Simulation summary

F-covered Mo(100) at a coverage of 10.1 F atoms/nm², starting from the clean surface, 0.79 nm² surface cell | r²SCAN+rVV10 (remark: from a provisional projection; r2SCAN+rVV10's magnetism here may be an artefact) | mean ICOHP of the intact back bonds to Mo before the modification (surface Mo bonded to 2 F of the added atoms) -2.18 eV | mean ICOHP of the intact back bonds to Mo after the modification (surface Mo bonded to 2 F of the added atoms) -1.75 eV